{"formula": "hexagonal Mg14CuAl", "sg": "P-6m2, hexagonal", "xc": "r²SCAN", "nearest neighbours (Mg–Cu) [Å]": 3.01, "nearest neighbours (Mg–Mg) [Å]": 3.03, "nearest neighbours (Mg–Al) [Å]": 3.10}